Computed values

| Crystal | Symmetry | Case | Functional | Specific surface energy [J/m^2] |
|---|---|---|---|---|
| ordered Hg0.4Cd0.4Zn0.2Te | C2, #5 | (1 0 0)-oriented surface | r2SCAN+rVV10 | 0.32 |
| La2NiTiO6 | P2_1/c, #14 | (0 1 0)-oriented surface | r2SCAN+U | 1.27 |
| Pr4As3Se | Cmmm, #65 | (2 0 1)-oriented surface | r2SCAN | 0.65 |
| AlV3O9 | C2/c, #15 | (0 0 1)-oriented surface | r2SCAN | 0.60 |
| Ti3Sn2O10 | Cmm2, #35 | (1 1 0)-oriented surface | r2SCAN | 1.11 |
| RbLiMoO4 | Cc | (11-1) surface | r2SCAN | 0.34 |
| Nb3Au | Pm-3n, #223 | (2 2 1)-oriented surface | r2SCAN | 2.37 |
| TbMn2Ge2 | I4/mmm | (001) surface | r2SCAN | 1.25 |
| MoCr3 | Cmcm | (112) surface | r2SCAN | 2.93 |
| MnNi3Ga | C2/c, #15 | (0 1 0)-oriented surface | r2SCAN | 2.03 |
| Cu2BeGeS4 | I-4, #82 | (1 1 0)-oriented surface | r2SCAN | 0.65 |
| CuBe2GaTe4 | I-42m, #121 | (1 0 1)-oriented surface | r2SCAN | 0.51 |
| Bi6FeNb3O18 | P1, #1 | (1 0 -1)-oriented surface | r2SCAN | 0.80 |
| Ti3Zn2Ga | Cmmm, #65 | (1 0 0)-oriented surface | r2SCAN | 1.77 |
| Pb3GeO8 | Immm, #71 | (0 0 1)-oriented surface | r2SCAN | 0.80 |
| ZrFe3 | Pm-3m, #221 | (2 1 0)-oriented surface | r2SCAN | 1.29 |